Simulation summary

| formula | space group | theory | result |
|---|---|---|---|
| zinc indate | Imma, no. 74 | DFT (LDA) | computed band gap Eg 0.35 eV |
| YCuAu2 | I4/mmm, no. 139 | MACE-MPA-0 (machine-learned potential) | lowest zone-center optical phonon frequency (negative if imaginary) 67.73 cm-1 |